alpha-Bi₂O₃, biaxially strained by +3% in the (010) plane, cell otherwise fixed by AM05 => reciprocal of the direction-averaged inverse hole effective mass 1.275 m_e